[HISS] Sc9Al3O2 (P-3m1), Sn_Al (site 1 of 2), substituted fraction x = 1/6: density of states within about 0.4 eV of the Fermi level = 0.734 states/eV per atom
[vdW-DF2] Ag2Cu (P3m1), Au_Ag (site 6 of 6), substituted fraction x = 1/24: density of states within about 0.4 eV of the Fermi level = 0.260 states/eV per atom
[r²SCAN] Au9CuIn2 (P4/mmm), Ni substituting for Au (site 3 of 4), 1 in 18: substitution energy = 0.23 eV
[r²SCAN] Ni9ZnSi2 (P4/mmm), neutral Ni_Si, supercell of 48 atoms: density of states within about 0.4 eV of the Fermi level = 0.698 states/eV per atom, spin polarisation near the Fermi level = -49.80 %, net spin moment of the cell = 12.03 μB, largest spin moment on one atom = 0.951 μB
[r²SCAN] Mn2CoNi5 (P4/mmm), neutral V_Mn (next to 12 Ni), supercell of 32 atoms: density of states within about 0.4 eV of the Fermi level = 0.719 states/eV per atom, spin polarisation near the Fermi level = -49.05 %, net spin moment of the cell = 46.22 μB, largest spin moment on one atom = 3.691 μB
[PET-MAD-S 1.6 (machine-learned potential)] Tl8S2TeSe (P-1): volume = 33.0 Å³ per atom
[MACE-MPA-0 (machine-learned potential)] Fe5Co3NiPd (Cm): elastic Debye temperature = 399.2 K
[HISS+SOC] (100) WNi3 surface (I4/mmm), thickness t = 3.5 Å: theoretical band gap = 0.00 eV
[GGA-PBEsol] CoGe (Pnma), (001) surface, 6.0 Å film: surface energy = 2.05 J/m²
[GGA-PBEsol] HfMn4Ga (F-43m): density of states within about 0.4 eV of the Fermi level = 1.268 states/eV per atom, spin polarisation near the Fermi level = 15.09 %, largest spin moment on one atom = 0.288 μB
[GAM] CaSi3 (I4/mmm), Bi_Si (site 2 of 2), substituted fraction x = 1/48: density of states within about 0.4 eV of the Fermi level = 0.338 states/eV per atom
[OFR2] TiCo4Cu (F-43m) (remark: doubtful): density of states within about 0.4 eV of the Fermi level = 1.068 states/eV per atom, spin polarisation near the Fermi level = -55.54 %, largest spin moment on one atom = 1.315 μB
[LDA] cadmium diarsenide (I4122), Fe_As, substituted fraction x = 1/16: net spin moment of the cell = 3 μB, largest spin moment on one atom = 2.678 μB
[GGA-PBEsol] Ca3YIn12 (P4/mmm), neutral V_In (site 2 of 5), supercell of 32 atoms: density of states within about 0.4 eV of the Fermi level = 0.477 states/eV per atom
[r2SCAN+D3(BJ)] AlGaGe2S6 (P312): hole mass (harmonic mean over directions) = 1.038 m_e, median energy of the optical transitions = 5.828 eV, energy of mixing from AlGeS3 and GaGeS3 in the P-31m structure = 0.826 meV/atom
[rev-vdW-DF2] (100) RuPS surface (P21/c), thickness t = 16.0 Å: electron affinity = 4.98 eV
[LDA] Pb2Si2GeC3 (Amm2) (remark: doubtful: it includes the strain energy of another functional's geometry): energy of mixing from PbSiGe2 and PbSiC2 in the Amm2 structure = 58.30 meV/atom
[HSE] (11-20) SrCaAu2Ga2 surface (P-3m1), thickness t = 9.1 Å: theoretical band gap = 0.00 eV
[r²SCAN] Rb2PdF2Cl2 (Cmmm), neutral Pd_i, 28-atom supercell, elemental reference states: defect formation energy = 1.47 eV
[r2SCAN+D4] InGaAl3P5 (Imm2): hole mass (harmonic mean over directions) = 0.323 m_e
[r2SCAN+rVV10] hafnium dioxide (P42/nmc), Fe_Hf, doped with 6.25% iron (remark: doubtful): theoretical widest gap near the Fermi level = 1.567 eV [lab value: HfO2 (phase not stated): band gap 6.0 eV (gate oxide)]
[GGA-PBEsol] CrMnFeNi5 (Immm) (remark: doubtful): theoretical band gap = 0.00 eV
[rVV10] trigonal selenium: theoretical widest gap near the Fermi level = 0.565 eV, theoretical gap between filled and empty levels = 0.565 eV [lab value: band gap 1.74 eV]
[LDA] Pb3SnSe2Te2 (P4mm), Sb_Sn, substituted fraction x = 1/4: theoretical gap between filled and empty levels = 0.000 eV